Computed values

amorphous SiO2 with 4.1 OH per nm², reaction [C5H9O2]* + Ru(tmm)(CO)3 → [C5H9O2]Ru(tmm)(CO)2* + CO (Ru(tmm)(CO)3 = tricarbonyl(trimethylenemethane)ruthenium) at a full inhibitor layer of pivalic acid (bound by tBuCOOH + OH* → C5H9O2* + H2O; 2.8 per nm²), 1.45 nm² cell, gas at 10 Pa / transition-state theory on HSE06-D3(BJ)//r²SCAN+rVV10 (remark: not checked against measurements; an unconfirmed saddle; one patch of a glass that a learned potential made; the slab has a lower form; with estimated vibrations) / activation energy of the reaction from the adsorbed state, from the local Arrhenius slope at 250 °C: 2.11 eV / lg(k/s⁻¹) for the reaction starting from the adsorbed state, 250 °C: -8.4 / log10(k_−1/s⁻¹) for the reverse step at 250 °C: 8.7 / log10 γ (γ = reaction probability per collision) at 250 °C: -20.9
Ru(0001) (clean surface), reaction Ru(EtCp)2 → C14H17Ru* + H* (by C-H scission; Ru(EtCp)2 = bis(ethylcyclopentadienyl)ruthenium) at a full inhibitor layer of 3-hexyne (bound by hexyne → C6H9* + ½ H2; 3.2 per nm²), 1.57 nm² cell, gas at 10 Pa / transition-state theory on rev-vdW-DF2//r²SCAN+rVV10 (remark: not checked against measurements; an unconfirmed saddle; with estimated vibrations) / activation energy of the reaction from the adsorbed state, from the local Arrhenius slope at 250 °C: 1.76 eV / lg(k/s⁻¹) for the reaction starting from the adsorbed state, 250 °C: -4.2 / log10(k_−1/s⁻¹) for the reverse step at 250 °C: 9.3 / log10 γ (γ = reaction probability per collision) at 250 °C: -17.1
amorphous Si3N4 with 4.3×10¹⁴ cm⁻² NH2 and 4.3×10¹⁴ cm⁻² NH, reaction NH2* + HCOOH → O2CH* + NH3, 1.16 nm² cell, gas at 10 Pa / transition-state theory on optB88-vdW//r²SCAN+rVV10 (remark: r2SCAN+rVV10 missed its lab check on sticking probabilities; its edge-sharing tetrahedra may be unusually reactive; one patch of a glass that a learned potential made; the slab has a lower form) / activation energy of the reaction from the adsorbed state, from the local Arrhenius slope at 250 °C: 0.91 eV / lg(k/s⁻¹) for the reaction starting from the adsorbed state, 250 °C: 4.8 / log10(k_−1/s⁻¹) for the reverse step at 250 °C: 5.3 / log10 γ (γ = reaction probability per collision) at 250 °C: -3.6